reaction of [NbOCl(OH)3(H2O)]⁻ with Cl⁻ and H⁺ in water to give [NbOCl2(OH)2(H2O)]⁻ and H2O by ωB97M-V/SMD//B3LYP-D4 with no outer waters and a literature proton hydration energy (remark: not checked against measurements, and ωB97M-V/SMD's mean absolute error on binding constants is 8.1 log units) => base-10 logarithm of the equilibrium constant at 25 °C 6.3, ΔG° of reaction at 25 °C -36.0 kJ mol⁻¹
the gas-phase dissociative electron attachment e⁻ + CuCp(CNMe) → Cu(CNMe)⁻ (as loosely held pieces) + Cp, CNMe: methyl isocyanide by PBE0-D3(BJ)//ωB97X-D3(BJ) (remark: not checked against measurements) => Eth (thermochemical, 0 K) 2.86 eV